Ga for Si in plane 4 (site 1, with 2 Ge and 2 Si as neighbours) at a contact of amorphous Ti0.50(Si,Ge)0.50 on Si0.5Ge0.5, sample 14 was studied in r2SCAN (VASP, relaxed, force limit: 0.01), where its dopant segregation energy referenced to the bulk equals -0.269 eV, its change in electron Schottky barrier height equals 0.646 eV and its volume change on adding the dopant equals 0.953 Å3. B for Ge in plane 4 (site 3, with 1 Ge and 3 Si as neighbours) at a contact of amorphous Ti0.50(Si,Ge)0.50 on Si0.5Ge0.5, sample 6 was studied in r2SCAN (VASP, relaxed), where its dopant segregation energy referenced to the bulk equals -0.194 eV, its change in electron Schottky barrier height equals 0.564 eV and its volume change on adding the dopant equals -15.9 Å3. an amorphous Ti0.33(Si,Ge)0.67 contact on Si0.5Ge0.5 (sample 4) with the Ge atom at site 4 of layer 3 (coordinated to 1 Ti, 1 Ge and 3 Si) replaced by P was studied in r2SCAN (VASP, relaxed), where its dopant segregation energy referenced to the bulk equals -0.295 eV, its change in electron Schottky barrier height equals -0.353 eV and its volume change on adding the dopant equals -0.989 Å3. the Sn_Si defect at film site 8 of Si/a-Ti0.62Si0.38 interface sample 1 (coordination environment: 6 Ti, 2 Si) was studied in PET-MAD (a learned potential, unrelaxed), where its dopant segregation energy referenced to the bulk equals 0.607 eV. substitutional S on Si site 3 (1 Hf and 4 Si neighbors) in layer 1 of the a-Hf0.50Si0.50/Si interface (sample 4) was studied in PET-MAD (a learned potential, unrelaxed), where its dopant segregation energy referenced to the bulk equals -0.85 eV. substitutional In on Si site 2 (1 Ti and 4 Si neighbors) in layer 2 of the a-Ti0.50Si0.50/Si interface (sample 26) was studied in r2SCAN (VASP, relaxed, spin orbit: False), where its dopant segregation energy referenced to the bulk equals -1.27 eV, its change in electron Schottky barrier height equals 0.140 eV and its volume change on adding the dopant equals 7.55 Å3. Within HSE06 (VASP, unrelaxed), As for Si in plane 1 (site 2, with 2 Ti and 2 Si as neighbours) at a contact of amorphous Ti0.50Si0.50 on Si, sample 10 is found to have a dopant segregation energy referenced to the bulk of -0.868 eV and a change in electron Schottky barrier height of -0.332 eV. sample 26 of the contact of amorphous Ti0.50Si0.50 on silicon with Si replaced by Al at plane 3, site 2 (4 Si neighbours) was studied in r2SCAN (VASP, relaxed), where its dopant segregation energy referenced to the bulk equals -1.24 eV, its change in electron Schottky barrier height equals 0.301 eV and its volume change on adding the dopant equals 1.60 Å3. Within PET-MAD (a learned potential, unrelaxed), substitutional Sb on Si site 1 (2 Ti and 5 Si neighbors) in layer 1 of the a-Ti0.50Si0.50/Si interface (sample 17) is found to have a dopant segregation energy referenced to the bulk of -0.106 eV. Si-site Sb at the junction of amorphous Ti0.50(Si,Ge)0.50 with Si0.5Ge0.5 (sample no. 1, layer 4, site no. 1, local environment: 2 Ge, 2 Si) was studied in PET-MAD (a learned potential, unrelaxed), where its dopant segregation energy referenced to the bulk equals 0.144 eV. the arsenic dopant occupying germanium site 5, surrounded by 3 Ti, 2 Ge and 1 Si, in the film of an a-Ti0.33(Si,Ge)0.67-on-Si0.5Ge0.5 contact (sample 4) was studied in r2SCAN (our DFT code, on VASP's structure), where its dopant segregation energy referenced to the bulk equals -1.18 eV and its change in electron Schottky barrier height equals -0.0645 eV. the C_Si defect at film site 11 of Si/a-Ti0.50Si0.50 interface sample 17 (coordination environment: 7 Ti, 2 Si) was studied in r2SCAN (VASP, relaxed), where its dopant segregation energy referenced to the bulk equals -1.28 eV, its change in electron Schottky barrier height equals -0.0325 eV and its volume change on adding the dopant equals -10.2 Å3. Se for Si in plane 3 (site 4, with 4 Si as neighbours) at a contact of amorphous Ti0.50Si0.50 on Si, sample 14 was studied in HSE06 + SOC, where its dopant segregation energy referenced to the bulk equals -1.87 eV and its change in electron Schottky barrier height equals -0.357 eV. sample 3 of the contact of amorphous Zr0.50Si0.50 on silicon with Si replaced by P at plane 1, site 1 (4 Si neighbours) was studied in PET-MAD (a learned potential, unrelaxed), where its dopant segregation energy referenced to the bulk equals -0.264 eV. the Ga_Si defect at film site 5 of Si/a-Ti0.50Si0.50 interface sample 6 (coordination environment: 6 Ti, 2 Si) was studied in HSE06 + SOC, where its dopant segregation energy referenced to the bulk equals -0.633 eV and its change in electron Schottky barrier height equals 0.013 eV. Si-site Al at the junction of amorphous Ti0.50(Si,Ge)0.50 with Si0.5Ge0.5 (sample no. 2, layer 5, site no. 1, local environment: 2 Ge, 2 Si) was studied in r2SCAN (VASP, relaxed, k points: 4), where its dopant segregation energy referenced to the bulk equals -0.314 eV, its change in electron Schottky barrier height equals 0.786 eV and its volume change on adding the dopant equals 1.32 Å3. Se replacing Si at site 5, coordinated by 7 Ti and 1 Ge, in the amorphous layer of an a-Ti0.50(Si,Ge)0.50/Si0.5Ge0.5 contact (sample 21) was studied in PET-MAD (a learned potential, unrelaxed), where its dopant segregation energy referenced to the bulk equals -2.49 eV. Within HSE06 + SOC, Sn for Si in plane 1 (site 1, with 1 Ti, 2 Ge and 2 Si as neighbours) at a contact of amorphous Ti0.50(Si,Ge)0.50 on Si0.5Ge0.5, sample 9 is found to have a dopant segregation energy referenced to the bulk of 0.147 eV and a change in electron Schottky barrier height of -0.0431 eV. Within r2SCAN (VASP, relaxed), substitutional B on Si site 4 (1 Ni and 4 Si neighbors) in layer 3 of the a-Ni0.50Si0.50/Si interface (sample 1) is found to have a dopant segregation energy referenced to the bulk of -0.162 eV, a change in electron Schottky barrier height of 0.340 eV and a volume change on adding the dopant of -10.7 Å3. Within r2SCAN (VASP, relaxed), the B_Si defect at film site 8 of Si/a-Ti0.50Si0.50 interface sample 1 (coordination environment: 7 Ti, 1 Si) is found to have a dopant segregation energy referenced to the bulk of -0.573 eV, a change in electron Schottky barrier height of 0.0557 eV and a volume change on adding the dopant of -6.39 Å3. Within r2SCAN (VASP, relaxed), sample 1 of the contact of amorphous Pt0.50Si0.50 on silicon with Si replaced by Sb at plane 4, site 1 (4 Si neighbours) is found to have a dopant segregation energy referenced to the bulk of -0.591 eV, a change in electron Schottky barrier height of -1.09 eV and a volume change on adding the dopant of 7.93 Å3. an amorphous Ti0.50(Si,Ge)0.50 contact on Si0.5Ge0.5 (sample 15) with the Ge atom at site 4 of layer 1 (coordinated to 1 Ti, 1 Ge and 2 Si) replaced by S was studied in HSE06 + SOC, where its dopant segregation energy referenced to the bulk equals -2.59 eV and its change in electron Schottky barrier height equals -0.511 eV. Within HSE06 + SOC, sample 4 of the contact of amorphous Ni0.50Si0.50 on silicon with Si replaced by Sb at plane 5, site 3 (4 Si neighbours) is found to have a dopant segregation energy referenced to the bulk of -0.606 eV and a change in electron Schottky barrier height of -1.47 eV. the P impurity with 2 titanium and 5 silicon neighbours in a cavity of the amorphous Ti0.50Si0.50 overlayer contacting the Si substrate (site 1 of wide sample 3) was studied in PET-MAD (a learned potential, unrelaxed), where its dopant segregation energy referenced to the bulk equals 1.83 eV.